Computed values

Task: estimate the r2SCAN+U result for a trigonal barium manganese niobate(01-12) slab (P-3m1) (a half layer of O termination above BaNbO).
Answer: outer atoms move out from slab middle (O) 0.37 Å

Task: estimate the r2SCAN+rVV10 result for the (001) surface of CsTbSiS4 (P212121) (ending in Cs over S).
Answer: outer atoms move out from slab middle (Cs) -0.18 Å